First-principles data

At the r²SCAN level, Pd8Ge2Te in C2/m shows a mean atomic volume of 15.9 A^3/atom.
At the r²SCAN level, the neodymium aluminum germanide Nd2AlGe6 in C2/m, monoclinic shows a mean atomic volume of 21.2 A^3/atom.